Calculated properties

r²SCAN ΔSCF on r²SCAN+rVV10 geometries gives a surface Co atom (bonded to 9 Co, and to Cl and Ta of the adsorbate; 0.1 Å above the adsorbate-free surface's top heavy atom) beside the adsorbed product of the step TaCl5 → TaCl4* + Cl* on pristine cobalt (0001) substrate (coverage 1.19 per nm²) (remark: its lab check passed, but had no case like this; the product may have lower forms; about the mean of a spin-split line) a core-level Co 2p3/2 binding-energy shift (relative to the substrate's own line) of -0.12 eV, an initial-state part of the Co 2p3/2 shift (relative to the substrate's own line) of -0.13 eV and a final-state (screening) part of the Co 2p3/2 shift (relative to the substrate's own line) of 0.01 eV.